Computed values

r²SCAN gives a Sr-for-Ba substitution (SrBa) in Ba₃Ru₄Ga₄ in I4̄3m (8.33% Sr) a computed occupied-unoccupied gap of 0.000 eV.

HSE predicts that a Hf-for-Y substitution (HfY) in YWN₃ in P2₁/m (1 in 8) has a computed occupied-unoccupied gap of 0.000 eV.

DD-RSH-CAM gives Cl substituting for O in Ba2UNiO6 in Fm-3m (1 in 18) a computed occupied-unoccupied gap of 3.720 eV, a cell spin magnetic moment of 7 Bohr magnetons and a maximum local spin moment of 1.819 Bohr magnetons.

DD-r2SCANH predicts that a vanadium-for-Sn substitution in Ba₂TiSnO₆ in Fm3̄m (1 in 4) has a computed occupied-unoccupied gap of 3.169 eV, a cell spin magnetic moment of 1 Bohr magnetons and a maximum local spin moment of 0.963 Bohr magnetons.

optB88-vdW gives Sn4Si4CGe7 in P1 a computed occupied-unoccupied gap of 0.000 eV.

HSE predicts that a neutral Hg-site vacancy (VHg) (site 3 of 3) in ordered Hg₀.₇₅Zn₀.₂₅Se₀.₅Te₀.₅ in R3m (32-atom cell) has a computed occupied-unoccupied gap of 0.000 eV.

GGA-PBEsol predicts that an In-for-Cd substitution (InCd) (site 1 of 2) in ordered Cd₀.₅Zn₀.₅Se₀.₇₅Te₀.₂₅ in R3m (1 in 8) has a computed occupied-unoccupied gap of 0.000 eV.

BLYP predicts that a neutral Al-site vacancy (VAl) (site 2 of 4) in GaAl₂N₂P in P1 (24-atom cell) has a computed occupied-unoccupied gap of 0.000 eV.

HSE gives neutral H in an interstitial position (Hᵢ) in Sr₅Sn₃ in Fmmm (32-atom cell) a computed occupied-unoccupied gap of 0.000 eV.

optB88-vdW gives a Mo-for-Y substitution (MoY) in M-YTaO₄ (1 in 8) a computed occupied-unoccupied gap of 1.302 eV.

GGA-PBEsol predicts that Ga₅AlAs₂Sb₄ in Pmm2 has a computed occupied-unoccupied gap of 0.177 eV.

rev-vdW-DF2 predicts that a Sn-for-Sb substitution (SnSb) (site 1 of 4) in Al₇P₂AsSb₄ in R3m (1 in 16) has a computed occupied-unoccupied gap of 0.000 eV.

LDA gives an In-for-Al substitution (InAl) (next to 1 N) in Al₆C₃N₂ in R3̄m (4.17% In) a computed occupied-unoccupied gap of 0.016 eV.

GGA-PBEsol predicts that a Cl-for-Te substitution (ClTe) in stannite Cu₂CdSiTe₄ (1 in 16) has a computed occupied-unoccupied gap of 0.000 eV.

HSEsol predicts that a neutral In-site vacancy (VIn) in ordered Sc₀.₂₅In₀.₂₅Al₀.₅N in P3m1 (32-atom cell) has a computed occupied-unoccupied gap of 0.724 eV, a cell spin magnetic moment of 3 Bohr magnetons and a maximum local spin moment of 0.545 Bohr magnetons.

HSE predicts that a neutral O vacancy (next to 3 Mg and 1 Pd) in Mg2PdO4 in Imma (56-atom cell) has a computed occupied-unoccupied gap of 1.064 eV.

r2SCAN+rVV10 gives Bi substituting for Se (site 3 of 3) in Hf2SnSSe5 in Cm (1 in 30) a computed occupied-unoccupied gap of 0.000 eV.

HISS gives a Ti-for-Hg substitution (TiHg) in wurtzite-stannite Cu₂HgSiSe₄ (1 in 4) a computed occupied-unoccupied gap of 1.548 eV, a cell spin magnetic moment of 2 Bohr magnetons and a maximum local spin moment of 1.659 Bohr magnetons.

DD-r2SCANH gives a neutral Ga vacancy (site 1 of 5) in Ga5Al3P5As3 in P1 (32-atom cell) (remark: doubtful: a missing or small moment may come from starting with too little spin, or none) a computed occupied-unoccupied gap of 0.000 eV, a cell spin magnetic moment of 0.000 Bohr magnetons and a maximum local spin moment of 0.000 Bohr magnetons.

HSE gives a Fe-for-Mn substitution (FeMn) in MnI₄ in P1̄ (1 in 6) (remark: doubtful) a computed occupied-unoccupied gap of 0.110 eV.

r2SCANh predicts that a neutral Bi vacancy in CaMn2Bi2 in P-3m1 (30-atom cell) (remark: doubtful: the step to a band edge, which was taken from another method's bands, may not hold here) has a computed occupied-unoccupied gap of 0.000 eV.

HSE predicts that a La-for-Ba substitution (LaBa) in Ba₂OsInO₆ in Fm3̄m (1 in 8) (remark: not the ground state) has a computed occupied-unoccupied gap of 1.168 eV, a cell spin magnetic moment of 11 Bohr magnetons and a maximum local spin moment of 1.654 Bohr magnetons.

HSE gives a substitutional Ag atom (AgGe) in Ge (1 in 32) (remark: doubtful: a missing or small moment may come from starting with too little spin, or none) a computed occupied-unoccupied gap of 0.000 eV.

GGA-PBEsol gives a Cd-for-Ga substitution (CdGa) (site 4 of 6) in ordered GaP₀.₅Sb₀.₅ in P1 (1 in 12) a computed occupied-unoccupied gap of 0.000 eV.

r²SCAN gives a Bi-for-Sr substitution (BiSr) in BaSr₂Sc₂O₆ in I4/mmm (1 in 6) a computed occupied-unoccupied gap of 0.000 eV.

GGA-PBEsol predicts that a neutral Ge-site vacancy (VGe) (next to 4 Si) in GeSi₂ in Fmmm (60-atom cell) has a computed occupied-unoccupied gap of 0.000 eV.

evGW0@r2SCAN gives the neutral Ge self-interstitial (Geᵢ) in CaAg₂GeF₈ in Cmmm (24-atom cell) a computed occupied-unoccupied gap of 2.724 eV.

HSE predicts that a W-for-vanadium substitution (W_{V}) in Rb₂AgVSe₄ in Fddd (1 in 4) has a computed occupied-unoccupied gap of 1.429 eV, a cell spin magnetic moment of 1 Bohr magnetons and a maximum local spin moment of 1.089 Bohr magnetons.

HSE predicts that a Se-for-Te substitution (SeTe) (site 3 of 4) in Cd₅ZnTe₆ in R3 (1 in 12) has a computed occupied-unoccupied gap of 1.585 eV.

HSE predicts that a neutral Ca-on-I antisite (site 1 of 2) in Ca2HgI4 in R-3m (28-atom cell) has a computed occupied-unoccupied gap of 0.000 eV and a maximum local spin moment of 0.090 Bohr magnetons.

GFN1-xTB (tight binding) gives SnGe3Si10 in Cm a computed occupied-unoccupied gap of 0.131 eV.

DD-r2SCANH predicts that a S-for-Cl substitution (SCl) in RbNbCl₆ in R3̄m (1 in 24) has a computed occupied-unoccupied gap of 2.865 eV, a cell spin magnetic moment of 1 Bohr magnetons and a maximum local spin moment of 0.628 Bohr magnetons.